- SrTiF6 (Fm-3m), (001) surface, 12.8 Å film: HISS EA 3.6 eV